Q: What does harmonic transition-state theory on rev-vdW-DF2 give for the reaction Ir(MeCp)(chd)* → Ir(cyclo[CH2CHCHCHCHCH])(MeCp)* + H* on Ir(111) precovered with 3.7 NH per nm² (1.61 nm² cell, chd: 1,3-cyclohexadiene) (remark: this method missed its lab check on clean surfaces' barriers; the barrier may be too high, as the path starts above the reactants' lowest state; the layer rearranges into a higher form than its reference, and a lower one may exist; the search may have missed a lower arrangement of the layer; may be too fast, as any rise to the separated fragments isn't counted)?
A: The log10 of the forward rate constant in s⁻¹ at 200 °C is 0.6, the log10 of the forward rate constant in s⁻¹ at 300 °C is 2.7, the log10 of the forward rate constant in s⁻¹ at 400 °C is 4.2 and the common logarithm of the reaction probability per surface collision from the gas phase at 300 °C, layer blocking not included is -7.3.

Task: estimate the PBEsol + Boltzmann transport result for bcc Mo(211) roughened by 0.5 monolayer of its own atoms on random lattice sites (mean value from 2 model surfaces, 146 Å² per periodic surface cell) (remark: the same calculation in r2SCAN missed its lab check).
Answer: degree of diffuse electron scattering, 1 - p (0 when purely specular) 0.782, surface-scattering contribution to the resistivity–thickness product per surface, thick-film limit, averaged over current directions 8.72 μΩ cm nm, thickness-normalized surface resistivity contribution, Δρ·t per surface, thick film, [1-1-1] current direction 7.50 μΩ cm nm and thickness-normalized surface resistivity contribution, Δρ·t per surface, thick film, [01-1] current direction 9.93 μΩ cm nm

Task: estimate the rev-vdW-DF2 result for CrB-type niobium monoboride (remark: not checked against measurements).
Answer: harmonic formation enthalpy at 298 K -0.805 eV atom⁻¹

Q: What does HSE06 give for CH on S's site in free-standing monolayer 1T-HfS2 (remark: such values missed their lab check)?
A: The transition level ε(-/+) measured from the VBM is 0.87 eV, the transition level ε(-/+) measured down from the CBM is 1.32 eV and the Fermi-level position of the +1/-1 charge-state transition, with the vacuum level as zero is -6.19 eV.

Task: estimate the r2SCAN+rVV10//rev-vdW-DF2 result for SiHBr3_ads → SiHBr2_ads + Br_ads on silicon-terminated Mo3Si(110) (remark: the same calculation in rev-vdW-DF2 missed its lab check; it probably has a faster way to split; DFT didn't follow the whole path).
Answer: intrinsic activation energy of the surface step, from the adsorbed reactant 0.03 eV and energy of the activated complex relative to the reactant in the gas phase -0.61 eV

Q: What does r2SCAN+rVV10 give for the etch step CHF3(g) → CHF2 (on 1 O) + F (on 2 In) (CHF3 breaking its C-F bond) on bare bixbyite In2O3(111) (1.78 nm² cell) (remark: charges from the smooth valence density)?
A: The total Bader charge of the gas-derived atoms at the transition state is -0.11 e and the combined Bader charge of the atoms originally in the gas phase, with the products still adsorbed is -0.24 e.

Task: estimate the r2SCAN ΔSCF on r2SCAN+rVV10 geometries result for a surface Ru atom (bonded to 9 Ru, and to Mo of the adsorbate; 0.1 Å below the adsorbate-free surface's top heavy atom) beside the adsorbed product of the step MoOCl4 → MoOCl3* + Cl* on bare Ru(0001) surface (surface coverage 0.99 nm⁻²) (remark: its lab check passed, but had no case like this; the product may have lower forms).
Answer: EB(Ru 3d5/2) (EF = 0, calibrated to one experimental line) 279.63 eV, ΔEB(Ru 3d5/2) relative to the substrate line -0.37 eV, initial-state Ru 3d5/2 chemical shift referenced to the substrate signal -0.38 eV and relaxation contribution to the Ru 3d5/2 chemical shift with respect to the substrate peak 0.01 eV

Q: What does r2SCAN on HSE06 geometries give for Cl on C's site in C (space group Fd-3m) (charge -1, spin 1, about C2v symmetry, nucleus: C with 4 C at 1.53 to 1.55 Å, 2.33 Å from the atom with the most spin, mean of 2 alike)?
A: The site spin magnetisation (Voronoi-cell integration) is 0.017 electrons.

Q: What does r2SCAN+rVV10 give for the reaction Al(CH3)2* + F* + Al(CH3)3(g) → Al(CH3)3* + AlF(CH3)2(g) at a top Al atom (originally bonded to 3 O and 3 F) on fluorinated α-Al2O3(0001) with 15.3 F/nm² (simulation cell with a 1.37 nm² cross-section parallel to the surface) (remark: not checked against measurements)?
A: The reaction energy of the ligand's uptake is 1.62 eV.

Q: What does r2SCAN give for a free-standing 0.99 nm diameter [111] nanowire of Cu (space group Fm-3m) (42 atoms per repeat)?
A: The density of states at the Fermi level is 0.240 states/(eV atom).

Q: What does r2SCAN+rVV10 give for sphalerite-structure GaN:(Zn,Hf) with 25 at.% Zn and 25 at.% Hf relative to all cations (fully relaxed, single Ga24Zn12Hf12N48 SQS)?
A: The effective CN of N is 3.9 and the mean bond length at N sites is 1.997 Å.

Task: estimate the r2SCAN-D4//ωB97X-D3(BJ) result for the gas-phase dissociative ionization e⁻ + NiCp(allyl) → NiCp + allyl⁺ + 2 e⁻ (remark: not checked against measurements).
Answer: reaction threshold energy from thermochemistry at 0 K 11.80 eV

Task: estimate the RPBE result for Rh3Nb (space group Pm-3m, no. 221) (remark: not checked against measurements).
Answer: squared intraband plasma frequency in energy units, ħ²ω_p² 30.1 eV²

Task: estimate the DD-PBE0 on HSE06 geometries result for a Cr substitutional on Hf in monoclinic hafnium oxide (space group P21/c, no. 14) (charge 0, spin 1, about C1 symmetry, nucleus: Hf with 7 O at 2.03 to 2.24 Å, 3.09 Å from the atom with the most spin).
Answer: site spin magnetisation (Voronoi-cell integration) 0.004 electrons

Task: estimate the TASK on r2SCAN+rVV10 geometries result for a polar orthorhombic HfO2(111) thin film (space group Pca2_1) with iridium (111) top and bottom electrodes shorted together (film: 6 cation layers, single domain, electrodes: FCC Ir strained to film, interfaces: abrupt, polarization reference: cubic fluorite) (remark: the same calculation in r2SCAN+rVV10 missed its lab check; includes any change in the interface's bonding).
Answer: change in the interfacial barrier EC − EF on ferroelectric switching (P away from minus toward the electrode) -0.14 eV

Task: estimate the LAK on r2SCAN geometries result for a Ga atom (with a share of the trapped electrons; neighbours O at 1.89, 1.94 and 1.97 Å; nearest metal Zn at 2.36 Å; 2.51 Å from the defect) at interstitial H (charge -1; as a hydroxyl; nearest metals Ga at 2.3 Å, Ga at 2.5 Å, Ga at 2.6 Å, Zn at 3.1 Å and Zn at 3.1 Å) in amorphous gallium zinc oxide with an atomic Ga:Zn ratio of 1:2 (remark: such values missed their lab check; a learned potential made the glass; metals trap two of the electrons, and in HSE06 such forms are almost never as stable as charge +1).
Answer: ⁷¹Ga quadrupolar coupling constant C_Q -26.3 MHz and ηQ 0.32

Q: What does PBE0-D3(BJ)//ωB97X-D3(BJ) give for the gas-phase dissociation tBuCOOH → (CH3)3CCO2 + H (parent molecule: pivalic acid) (remark: not checked against measurements)?
A: The energy required to break the bond at T = 0 K is 4.39 eV.

Q: What does r2SCAN give for HfO2:Mg (6.25 cat%) in the monoclinic P21/c phase with compensating V_O on 3.12% of sites (fully relaxed, single Hf30Mg2O62 SQS) (remark: not checked against measurements)?
A: The computed energy band gap (counting any defect levels) is 4.24 eV.

Task: estimate the r2SCAN+rVV10 result for the reaction Si-N + NH3 → Si-NH2 + H-N of one molecule with one Si-N bond in non-crystalline SiOCN with 11 atom % H (represented by Si40O40N18C10H14) (at one 1.77 Å bond picked as typical, with the attacked Si bonded to 1 O and 3 N, and the leaving N to 3 Si at angles of 119° and 122° to the bond, with the molecule beside it, before it reacts) (remark: the glass is a bond-switching model).
Answer: Si–N distance (attacked atom to leaving atom) 1.77 Å, separation between the Si under attack and the incoming molecule's N 5.39 Å, N(molecule)–H(transferred) distance 1.02 Å and distance of the transferred hydrogen atom from the leaving nitrogen atom 6.28 Å

Q: What does ωB97M-V//ωB97X-D3(BJ) give for loss of H2O from gas-phase Fe(CO)4(OH2)⁺ to form Fe(CO)4⁺ (remark: not checked against measurements; the double hybrid and the other functionals disagree; a ground state's spin is unsure)?
A: The dissociation energy D_0 is 0.86 eV.

Task: estimate the PBEsol (partly with r2SCAN force constants) + T-matrix and Boltzmann transport result for Si on Ga's site in zinc-blende GaSb (space group F-43m) (charge +1, no free-carrier scattering) (remark: the same calculation in r2SCAN missed its lab check on dopants that give free carriers; the defect's scattering is probably a little low; the host's gap nearly or wholly closes in this functional).
Answer: phononic thermal conductivity at 300 K with 1 × 10¹⁷ defects per cubic centimeter 29.9 W/(m K), κL at 300 K with 1 × 10¹⁸ defects/cm³ 29.9 W/(m K), lattice thermal conductivity at 300 K for a defect concentration of 1 × 10¹⁹ cm⁻³ 29.3 W/(m K), lattice thermal conductivity (LTC) with 1 × 10^20 defects/cm^3 at T = 300 K 25.2 W/(m K) and 300 K lattice thermal conductivity at a defect density of 1E21 cm-3 15.3 W/(m K)

Task: estimate the ωB97M(2) with measured sublimation enthalpies and rev-vdW-DF2's formation energy of the solid result for the reaction Pt(CH2CHCH2)2(g) + 2 SiH3Cl(g) → PtSi(s) + 2 CH3CHCH2(g) + SiCl2(g) + 2 H2(g) (remark: the same calculation in ωB97M-V missed its lab check).
Answer: ΔH_rxn(298 K) -1.87 eV

Task: estimate the rev-vdW-DF2//r2SCAN+rVV10 result for Br/Al(110) with 2.2 Br atoms nm⁻² adsorbed on the originally clean surface (simulation cell with a 0.90 nm² cross-section parallel to the surface) (remark: r2SCAN+rVV10 missed its lab check on level shifts).
Answer: WF 5.10 eV and work function shift with respect to the unmodified surface 0.84 eV

Task: estimate the RPBE//rev-vdW-DF2 result for the reaction Al(CH3)3I* → Al(CH3)2I* + CH3* on Al-terminated Al3Ti(110) (remark: only an estimate, as no saddle converged).
Answer: intrinsic activation energy of the surface step, from the adsorbed reactant 0.35 eV

Task: estimate the rev-vdW-DF2 result for an adlayer of NiCp on Si-terminated NiSi2(111) (1.54 nm² of surface per periodic cell) (remark: at best metastable in rev-vdW-DF2).
Answer: work function Φ at 3.3 nm⁻² 4.26 eV, mean atoms-in-molecules (Bader) net charge per adsorbate at 3.3 per square nanometre -0.63 e, work function Φ at 5.9 nm⁻² 4.25 eV and mean atoms-in-molecules (Bader) net charge per adsorbate at 5.9 per square nanometre -0.34 e

Q: What does transition-state theory on optB88-vdW//r2SCAN+rVV10 give for the reaction C2H3O2* + H* → CH4 + CO2* at a full inhibitor layer of acetic acid (bound by AcOH + NH2* → C2H3O2* + NH3; 4.3 per nm²) on amorphous Si3N4 with 4.3 NH2 and 4.3 NH per nm² (1.16 nm² cell) (remark: r2SCAN+rVV10 missed its lab check on layers' densities and losses; its edge-sharing tetrahedra may be unusually reactive; one patch of a glass that a learned potential made; the slab has a lower form; with estimated vibrations)?
A: The log10[k₊ (s⁻¹)] for the forward reaction at 250 °C is -20.6.

Q: What does r2SCAN-D4//PBE0-D3(BJ) give for the gas-phase reaction SiCpH3 → SiH3 + Cp (remark: not checked against measurements)?
A: The DH_298 (bond dissociation enthalpy) is 271.5 kJ mol⁻¹.

Task: estimate the r2SCAN+rVV10 result for ZrO2:Sr (3.12 cat%) in the monoclinic P21/c phase with compensating V_O on 1.56% of sites (εxx = εyy = +3% referred to the polar phase's (001) plane, this phase's own lowest-energy orientation, one SQS realization, Zr31SrO63).
Answer: cell volume divided by the number of cation sites 35.89 Å3 and average biaxial film stress σf (compressive negative) 3.3 GPa

Task: estimate the ωB97M-V//PBE0-D3(BJ) result for the gas-phase reaction TiCp(NMe2)3 + HF → TiF(NMe2)3 + CpH (remark: not checked against measurements; the barrier from the reactants' complex may be much higher).
Answer: one-step barrier height in enthalpy at 298 K with respect to the free reactants 44.4 kJ mol⁻¹, single-step activation free energy from separated reactants at 298 K and 1 bar 89 kJ mol⁻¹, single-step activation free energy from separated reactants at 500 K and 1 bar 120 kJ mol⁻¹ and single-step activation free energy from separated reactants at 700 K and 1 bar 151 kJ mol⁻¹

Task: estimate the DD-r2SCAN result for a complex of an As substitutional on N and a F substitutional on N in gallium nitride (ground-state configuration in each charge state) (remark: its two charges lie on unlike sites or axes; not checked against measurements).
Answer: transition level ε(0/2+) measured from the VBM 2.44 eV, linear pressure coefficient of ε(+2/0) − E_VBM -2 meV/GPa and pressure derivative of the (+2/0) level depth below the conduction-band minimum 40 meV/GPa

Q: What does r2SCAN give for Pt3Lu5 (space group P63/mcm, no. 193) (at the r2SCAN equilibrium geometry)?
A: The specific Sharvin conductance, (0001) plane is 0.515 ×10¹⁵ S/m², the specific Sharvin conductance, (10-10) plane is 0.335 ×10¹⁵ S/m², the specific Sharvin conductance, (11-20) plane is 0.337 ×10¹⁵ S/m² and the specific Sharvin conductance, (10-11) plane is 0.455 ×10¹⁵ S/m².

Q: What does rev-vdW-DF2 with spin-orbit coupling give for a van der Waals stack of two oppositely oriented PtSe2 monolayers in the AbC AcB arrangement (-2% in-plane biaxial strain, sites labeled bottom to top, uppercase for anions and lowercase for cations) (remark: not checked against measurements)?
A: The E_VBM relative to the top-surface vacuum level, at k = Γ + 0.24(K − Γ) is -5.155 eV, the layer-projected weight of the valence band maximum (VBM) on layer 1 from the bottom is 55 %, the layer-projected weight of the valence band maximum (VBM) on layer 2 from the bottom is 45 %, the vacuum-aligned CBM at fractional position 0.75 along Γ→K (top-side vacuum reference) is -4.669 eV, the fraction of the CBM probability density in layer 1 from the bottom is 36 % and the fraction of the CBM probability density in layer 2 from the bottom is 64 %.